We ran r2SCAN+rVV10 on the reaction C3H9Si* + H2O → C3H10OSi + H* at a full inhibitor layer of (dimethylamino)trimethylsilane (bound by SiMe3(NMe2) + H* → SiC3H9* + C2H7N; 3.0 per nm²) on hydroxylated monoclinic ZrO2(-111), with 4.5 bridging OH per nm² (1.33 nm² cell) (remark: this method missed its lab check on layers' densities and losses; a lower path may exist) and found that its activation barrier (from the adsorbed state) is 1.25 eV and its transition-state energy (relative to the separated reactants) is 0.36 eV. We ran ωB97M-V//r2SCAN+rVV10 on the etch reaction AlF3(s) + TMEDA(g) → AlF3(TMEDA)(g) (TMEDA = tetramethylethylenediamine) of bulk AlF3 in R-3c (remark: only r2SCAN+rVV10 has a lab check's verdict) and found that its overall reaction energy per atom removed is 1.01 eV. We ran BEEF-vdW on rescaled rev-vdW-DF2 geometries on one F atom filling a monovacancy 4.4 Å beneath the Ir(111) surface (remark: the same calculation in rev-vdW-DF2 missed its lab check on pure metals) and found that its substitution energy (F taken from gaseous HF minus ½ H2, Ir returned to solid Ir) is 4.51 eV. When a Cl interstitial (Cl_i) in cubic Al3Sc in Pm-3m (in equilibrium with HCl and H2 at 1 bar each, compound phases excluded) is calculated with PBEsol on rescaled r2SCAN geometries (remark: not checked against measurements), the log10 of the solubility in Cl atoms per host atom (100 °C) is -59.2, the log10 of the solubility in Cl atoms per host atom (400 °C) is -34.5 and the log10 of the solubility in Cl atoms per host atom (800 °C) is -23.0. When ZrO2:Gd (Pca2₁, 6.25% cation-site substitution, 1.56% of O sites vacant for charge balance) ((111) thin film, in-plane biaxial strain -2%, one Zr30Gd2O63 quasirandom supercell, homogeneous ferroelectric switching along the Pbcm path in which O²⁻ penetrates the cation planes) is calculated with r2SCAN+rVV10 (remark: the polar phase is strongly distorted; 4f levels left out), the volume per cation site (at the transition state) is 32.89 Å³ and the computed band gap (at the transition state) is 3.4 eV. When an isolated pair of neutral Ti and Ba atoms (lowest electronic state found, relative to the separate atoms) is calculated with scalar-relativistic ωB97M-V (remark: not checked against measurements), the interaction energy (1.3 Å apart) is 53.28 eV, the interaction energy (1.4 Å apart) is 36.02 eV, the interaction energy (1.5 Å apart) is 24.43 eV, the interaction energy (1.6 Å apart) is 16.54 eV, the interaction energy (1.8 Å apart) is 7.478 eV and the interaction energy (2 Å apart) is 3.172 eV. We ran r²SCAN on an isolated [100] nanowire with a diameter of 0.93 nm, made of cubic RuSi in Pm-3m (Ru8Si8 per period, 16 atoms in total) (remark: not checked against measurements; magnetic here, unlike the bulk, perhaps spuriously) and found that its excess energy over the bulk crystal (0 K) is 0.747 eV/atom and its excess energy per nominal surface area (0 K) is 2.25 J/m². We ran LDA on r2SCAN+rVV10 geometries on a free-standing (001) film of 6 cation layers cut from polar orthorhombic (Pca21) HfO2 (polar axis c, 1×2 cell, with 2 × (OH⁻ added on the positive face and H⁺ added on the negative face), doped with 2 Nd for Hf and 1 O vacancy per 52 Å² cell, dopants in the outermost cation layer at the polarization's negative face) (remark: the same calculation in r2SCAN+rVV10 missed its lab check; the doped film is only metastable with the dopants in the middle) and found that its segregation energy from the film's middle (negative if favorable) is -0.559 eV per Nd. When wz-GaN with a cation-site Lu concentration of 33.3% ((0001) film, equibiaxial strain -3%, one SQS realization, cell contents Ga32Lu16N48) is calculated with LDA (remark: not checked against measurements), the longitudinal sound speed along c at open circuit is 6.03 km/s. We ran DD-RSH-CAM on a Zr-on-Mg substitution (Zr_Mg) in MgO (remark: less sure for a partly filled d or f shell; the host's gap may be too wide) and found that its transition level above valence band (+2/+1) is 6.24 eV, its transition level below conduction band (+2/+1) is 2.28 eV, its transition level above valence band (+1/0) is 7.27 eV, its transition level below conduction band (+1/0) is 1.26 eV, its transition level above valence band (0/-1) is 8.18 eV and its transition level below conduction band (0/-1) is 0.35 eV. When gaseous TiHCl (name: chlorohydridotitanium) is calculated with binary-encounter-Bethe (BEB) theory on Hartree-Fock orbitals with an ωB97M-V threshold (remark: not checked against measurements; Hartree-Fock's electronic state may differ from DFT's), the electron-impact ionization rate coefficient (Maxwellian electrons, kT = 2 eV) is 3.3e-16 m³/s, the electron-impact ionization rate coefficient (Maxwellian electrons, kT = 3 eV) is 2.3e-15 m³/s, the electron-impact ionization rate coefficient (Maxwellian electrons, kT = 5 eV) is 1.4e-14 m³/s and the electron-impact ionization rate coefficient (Maxwellian electrons, kT = 10 eV) is 6.2e-14 m³/s. When interstitial Ru in α-GeTe in R3m is calculated with DD-RSH-CAM (remark: a lower state may be missing; a charge may not be stable; this method missed its lab check on levels), the zero phonon line (hole capture at charge -1) is 0.39 eV, the relaxation energy (hole capture at charge -1) is 0.18 eV, the mean phonon energy (hole capture at charge -1) is 14 meV, the lower bound on the Huang Rhys factor (hole capture at charge -1) is 13.1 and the classical barrier to nonradiative capture (hole capture at charge -1) is 0.06 eV.